Computed values

Within ΔSCF with r2SCAN, the C_B(0,0) C_B(1,1) C_B(2,0) C_N(0,-1) C_N(0,0) C_N(1,1) defect in hBN under (+1, 0)% strain is found to have a triplet above the ground state of 1.16 eV.